{"compound": "clean iridium (111) surface", "system": "ordered monolayer of the alkyne C10H18 (R-C≡CH → RCC* + ½ H2, R = octyl)", "method": "optB88-vdW on rev-vdW-DF2 geometries", "remark": "this kind of calculation missed its lab check", "optimal packing density among 3.93, 4.49 and 5.24 (lowest energy per molecule) [molecules/nm²]": 3.93}
{"compound": "3-atom rhenium nucleus on the clean monoclinic HfO₂(1̄11) surface", "system": "unreacted with the surface", "method": "rev-vdW-DF2", "remark": "the same calculation in r2SCAN+rVV10 missed its lab check; rests on an intact structure that is metastable against reacting with the surface; the flat form isn't level", "energy of the non-flat (heaped or upright) geometry referenced to the flat-lying geometry [eV]": 0.26}
{"compound": "Si substituting for W at the tetragonal WSi₂(110)/Ti-terminated TiN(111) coincidence interface", "system": "in place of the most compressed W, antisite density 1 per 0.71 nm², commensurate at 4:9 surface cells, rotated through 0.2°, TiN lattice strained by 1.2% and 0.4%", "method": "DFT-r2SCAN", "remark": "not checked against measurements; an idealized interface, with no sites tried inside the TiN", "energy of the segregated solute minus that of the solute on a substitutional site in bulk WSi₂ [eV]": -0.62}
{"compound": "gas-phase dissociative electron attachment e⁻ + Co(CO)2(NO)(NMe3) → Co(CO)2(NO)⁻ + NMe3", "method": "r2SCAN-D4//ωB97X-D3(BJ)", "remark": "not checked against measurements", "0 K thermochemical limit for the reaction [eV]": -0.76}
{"compound": "the reaction RuOF4* + H* → RuOF3* + HF* on Ru(0001) precovered with 11.8 H per nm²", "system": "1.02 nm² cell", "method": "harmonic transition-state theory on rev-vdW-DF2", "remark": "this method missed its lab check on clean surfaces' barriers; the barrier may be too low, as DFT didn't follow the whole path; DFT didn't follow the whole path; may be too fast, as any rise to the separated fragments isn't counted", "lg(kf/s⁻¹) at 200 °C, site-normalised, unit coverages": 5.2, "lg(kf/s⁻¹) at 300 °C, site-normalised, unit coverages": 6.7, "lg(kf/s⁻¹) at 400 °C, site-normalised, unit coverages": 7.8}
{"compound": "α-cristobalite SiO2(101) with 4.9 single silanols per nm²", "system": "band of the Si-O stretch of OH bonded to Si (mixed with the bend of OH bonded to Si; motion of the slab's own bonds; 8 modes per cell) at the reacting site before the step O-H* + HfCl4 → O-HfCl3* + HCl, 1.6 nm² cell", "method": "DFT-PBEsol", "remark": "such values missed their lab check in r2SCAN+rVV10", "harmonic band position averaged over modes with intensities as weights [cm⁻¹]": 910}
{"compound": "titania", "space_group": "P4₂/mnm, no. 136", "system": "rutile-type, [100] uniaxial tension, all other stress components relaxed", "method": "DFT-r2SCAN", "remark": "past the first instability in r2SCAN", "lowest phonon frequency at 2.5% tensile strain (small-supercell wavevectors, translational modes excluded, negative if imaginary) [THz]": -1.25, "lowest phonon frequency at 5% tensile strain (small-supercell wavevectors, translational modes excluded, negative if imaginary) [THz]": -2.65, "lowest phonon frequency at 10% tensile strain (small-supercell wavevectors, translational modes excluded, negative if imaginary) [THz]": -4.76, "lowest phonon frequency at 15% tensile strain (small-supercell wavevectors, translational modes excluded, negative if imaginary) [THz]": -6.34, "lowest phonon frequency at 25% tensile strain (small-supercell wavevectors, translational modes excluded, negative if imaginary) [THz]": -8.06}
{"compound": "amorphous InGaZnO4 (cooled at 3 K/ps)", "system": "In atom (bonded to 6 O at 2.10 to 2.55 Å), defect-free, quenched sample 6", "method": "DFT-r2SCAN", "remark": "such values missed their lab check, which had only other elements; a learned potential made the glass; the sign means little, as η is near 1", "nuclear quadrupole interaction constant C_Q(¹¹⁵In) [MHz]": -249, "ηQ": 1}
{"compound": "amorphous phase of In-Ga-Zn-O with 4:1:1 cation stoichiometry", "system": "hydroxyl's O at interstitial H (charge +1)", "method": "r2SCAN with a full core hole", "remark": "such values missed their lab check; a learned potential made the glass; some sites aren't minima in HSE06; some sites include a lasting rearrangement of the glass", "shift in the centre of gravity of the O K-edge absorption with respect to the same atom in the absence of the defect, mean across 30 sites [eV]": 1.00, "O K-edge XANES centroid shift vs. the same atom without the defect (min of 30 sites) [eV]": 0.62, "shift in the center of gravity of the O K-edge absorption spectrum relative to the same atom in the defect-free structure, highest value among 30 sites [eV]": 1.31, "spread (1 s.d.) of the shift in the centre of gravity of the O K-edge absorption among 30 sites [eV]": 0.20, "O K-edge XANES centre-of-gravity shift relative to the defect-free host at the same atom, averaged over the 4 sites coordinated by 2 In [eV]": 1.02, "O K-edge absorption centroid shift relative to the same atom without the defect, averaged over the 4 sites coordinated by 2 In and 1 Ga [eV]": 1.07}
{"compound": "Cu2Al3", "space_group": "P-3m1", "system": "free-standing 0.61 nm diameter [0001] nanowire, 10 atoms per repeat, as Al6Cu4", "method": "RPBE on rescaled r2SCAN geometries", "remark": "partly reconstructed from the ideal cut", "smeared DOS at EF (Fermi level inside the gap) [states/(eV atom)]": 0.0397}
{"compound": "magnesia", "space_group": "Fm3̄m, no. 225", "system": "substitutional Os impurity at the Mg site (OsMg), charge +2, spin 1, about D4h symmetry, nucleus: O with 1 Os at 2.05 Å and 5 Mg at 2.14 to 2.21 Å, 2.05 Å from the atom with the most spin, mean of 4 alike", "method": "DFT-HSE06", "isotropic ¹⁷O hyperfine constant A_iso [MHz]": -1.58, "axial component of the ¹⁷O hyperfine tensor, (A∥ − A_iso)/2 [MHz]": -4.47, "e²qQ/h for ¹⁷O [MHz]": -4.55, "quadrupolar asymmetry parameter ηQ": 0.44, "Voronoi spin population of the atom [electrons]": 0.047, "net p-electron spin within the atom's projector augmented-wave sphere [electrons]": 0.027}
{"compound": "SiF₂(CH₃)₂ adsorbed on the Pt (111) facet", "method": "rev-vdW-DF2", "remark": "this method missed its lab check", "E_ads (negative if bound) [eV]": -0.40, "reaction energy of formation from gaseous CH₄, SiH₄, HF and H₂ [eV]": -2.72}
{"compound": "bare Cu(110) surface", "system": "surface Cu atom (bonded to H and 7 Cu; level with the adsorbate-free surface's top heavy atom; one of 2 alike) beside the adsorbed product of the step N2H4 → NHNH2* + H* (N2H4 dissociates at a bond to H), areal coverage of 0.93 per square nanometer", "method": "RPBE ΔSCF on r2SCAN+rVV10 geometries", "remark": "the product may have lower forms", "Cu 2p3/2 BE (vs. EF, one-point calibration to experiment) [eV]": 932.62, "Cu 2p3/2 binding energy shift relative to the substrate peak [eV]": -0.19}
{"compound": "the reaction SiH2Cl2* → SiH2Cl* + Cl* on Si-terminated PtSi(011) (axes b < a < c) precovered with 6.3 Cl per nm²", "system": "1.58 nm² cell", "method": "rev-vdW-DF2", "remark": "this method missed its lab check on clean surfaces' barriers; the surface itself rearranges; the barrier may be too high, as the path starts above the reactants' lowest state; the layer rearranges into a higher form than its reference, and a lower one may exist", "reaction barrier measured from the adsorbed reactant [eV]": 2.20}
{"compound": "zinc blende gallium(III) arsenide", "system": "Ga–C defect pair (GaAs–CAs), charge 0, spin 1/2, about Cs symmetry, nucleus: Ga with 4 As at 2.45 to 2.48 Å, 6.04 Å from the atom with the most spin, mean of 2 alike", "method": "DFT-HSE06", "remark": "probably depends on the cell's size; the isotropic part lacks core polarization", "smallest-magnitude principal value of the ⁶⁹Ga hyperfine tensor [MHz]": 11.8, "⁶⁹Ga A-tensor eigenvalue of intermediate magnitude [MHz]": 12.2, "gallium-69 hyperfine parameter along the principal axis of strongest coupling [MHz]": 25.7}
{"compound": "decomposition of chemisorbed or physisorbed CHC(O)CHCC to surface-bound CHCCHCC and O on Al/Ru-terminated RuAl(110)", "method": "harmonic transition-state theory on r2SCAN+rVV10//rev-vdW-DF2", "remark": "the same calculation in rev-vdW-DF2 missed its lab check on barriers; the slab's lower magnetic state isn't used", "log10 of the forward rate constant in s⁻¹ at 200 °C": 5.2, "log10 of the forward rate constant in s⁻¹ at 300 °C": 6.6, "log10 of the forward rate constant in s⁻¹ at 400 °C": 7.7, "log10 of the site-normalized backward rate constant in s⁻¹ at unit coverages, 300 °C": -3.0}
{"compound": "hexagonal lanthanum(III) oxide", "space_group": "P3̄m1, no. 164", "system": "N–Hf defect pair (NO–HfLa), charge state 0, on a 4-coordinated O site, C_3v site symmetry", "method": "RPBE at r2SCAN's lattice", "N–Hf bond length at the defect [Å]": 1.976}
{"compound": "gaseous Sb(OMe)2", "system": "name: dimethoxoantimony", "method": "binary-encounter-Bethe (BEB) theory on G0W0 levels//ωB97X-D3(BJ)", "remark": "not checked against measurements", "total electron ionization cross section at 50 eV [Å²]": 13.4, "total electron ionization cross section at 70 eV [Å²]": 14.2, "total electron ionization cross section at 100 eV [Å²]": 13.9, "total electron ionization cross section at 200 eV [Å²]": 11.1, "total electron ionization cross section at 500 eV [Å²]": 6.52, "total electron ionization cross section at 1000 eV [Å²]": 3.96}
{"compound": "β-Ga₂O₃, clean (010) surface", "system": "ordered monolayer of the amine C8H19N (R-NH2 → RNH2*, R = octyl), coverage 1.46 molecules nm⁻², 1 per surface cell", "method": "optB88-vdW on rev-vdW-DF2 geometries", "remark": "this kind of calculation missed its lab check; such changes were mostly too negative", "coating-induced work function change Δφ from the vacuum level shift under flat-band conditions [eV]": -1.15}
{"compound": "cassiterite (stannic oxide)", "system": "substitutional S impurity at the O site (SO), charge +1, spin 1/2, about C2v symmetry, nucleus: Sn with 6 O at 2.04 to 2.08 Å, 4.85 Å from the atom with the most spin, mean of 4 alike", "method": "PBEsol on HSE06 geometries", "remark": "this charge is never the stable one; the isotropic part lacks core polarization", "a_iso(¹¹⁹Sn) [MHz]": 12.5, "¹¹⁹Sn dipolar hyperfine coupling T (A∥ = a_iso + 2T) [MHz]": -1.24}
{"compound": "H elimination from adsorbed SiH₃CH₃ to adsorbed SiH₂CH₃ on Si-terminated IrSi(011) (lattice axes b < a < c) carrying 5.1 F/nm²", "system": "in-plane cell area 1.57 nm²", "method": "RPBE//rev-vdW-DF2", "remark": "it may split as it lands", "reaction barrier measured from the adsorbed reactant [eV]": 0.22}
{"compound": "Ge(111) with a monolayer of H (one on each outermost Ge atom)", "system": "etch step (*Ge)Si(OH)3 + HF(g) + H2O(g) → *GeH + H2O(g) + SiF(OH)3(g) (HF breaking the last Si-Ge back bond, with H2O as the proton's relay), simulation cell of 1.25 nm²", "method": "r2SCAN+rVV10", "interatomic distance between the newly bonded Ge and H atoms in the product [Å]": 1.54}
{"compound": "bare Mo(110)", "system": "gain peak (mostly the umbrella of CH3 bonded to C) in the infrared difference spectrum (after less before, reacting groups only, field normal to the surface, 20 cm-1 line width) of the step AlMe2(OiPr) → AlMe(OiPr)* + Me*, 1.1 nm² cell", "method": "r2SCAN+rVV10", "remark": "such values missed their lab check in r2SCAN+rVV10; the product may have lower forms", "harmonic frequency [cm⁻¹]": 1393}
{"compound": "monoclinic ZrO2", "space_group": "P21/c", "system": "Tc on Zr's site, charge -3, spin 1, about C1 symmetry, nucleus: Zr with 7 O at 2.13 to 2.30 Å and 1 Tc at 2.71 Å, 2.71 Å from the atom with the most spin", "method": "r2SCAN on HSE06 geometries", "remark": "not checked against measurements; this charge is never the stable one; the ground state is unsure", "⁹¹Zr quadrupole coupling constant CQ [MHz]": 26.3}